First-principles data

The (11$\bar{2}$0) face of Tl$_4$ZrTe$_4$ [No. 148] was studied in r²SCAN+rVV10, where its ionization potential equals 4.22 eV.

The (120) face of ordered Ta$_{0.5}$Nb$_{0.5}$CuAl [No. 38] was studied in r2SCAN meta-GGA, where its surface energy equals 2.38 J/m2.

Within RPA, on RPBE's structures, the (0001) face of ZrCu$_2$As$_2$ [No. 164] (sites: 1) is found to have an adsorption energy of H in the RPA of 0.55 eV, an adsorption energy of CO in the RPA of -0.27 eV and an adsorption energy of H less that of CO in the RPA of 0.82 eV.

Experimentally, Be3N2 (P63/mmc) has a formation enthalpy of -571.1 kJ/mol (hexagonal, 298.15 K). beta-beryllium nitride was studied in HSE06 hybrid DFT, where its formation energy equals -1.12 eV/atom.

Within DFT-LDA, Ni$_4$Ga$_3$Ge$_4$ [No. 160] is found to have a density of 7.96 g/cm³, an energy above competing phases of 29 meV/atom and a states at Fermi level of 0.29 per eV per atom.

ScMgZrNb$_2$Al$_5$ [No. 166] was studied in DFT (PBEsol), where its bulk modulus equals 113 GPa.

BaGe (barium monogermanide) [No. 19] was studied in r2SCAN meta-GGA, where its density equals 5.35 g/cm³, its energy above competing phases equals 50 meV/atom and its cohesive energy equals 3.63 eV/atom.

Y$_7$ThN$_8$ [No. 225] was studied in r2SCAN meta-GGA, where its formation energy equals -1.94 eV/atom.

Within r2SCAN meta-GGA, BaTa16Ru9 [P4/nmm] (remark: the magnetic order is undecided) is found to have a magnetic moment of 0.04 μB/atom.

Experimentally, Nb2O5 (phase not stated) has an ionisation energy of 7.79 eV. Within r²SCAN+rVV10, the (100) face of Nb$_2$O$_5$ (niobium pentoxide) [No. 12] is found to have an ionization potential of 7.64 eV.

Na$_{14}$Cd$_3$Sb$_4$O$_{20}$ [No. 2] was studied in r2SCAN meta-GGA, where its density equals 4.80 g/cm³ and its cohesive energy equals 3.78 eV/atom.

Within r²SCAN, over all directions, Pb$_2$ThO$_4$ [No. 139] is found to have an electron effective mass of 0.35 m_e.

Hf$_2$BBi [No. 194] was studied in r²SCAN+rVV10, where its volume equals 19.0 Å³/atom.

Within r2SCAN meta-GGA, Na$_2$In$_2$Te$_3$ [No. 12] is found to have a bulk modulus of 21 GPa.

ZnGeO$_3$ (zinc metagermanate) [No. 15] was studied in r2SCAN meta-GGA, where its magnetic moment equals 0.00 μB/atom.

Within r2SCAN meta-GGA, ScGaO3 [R3c] is found to have a magnetic moment of 0.00 μB/atom.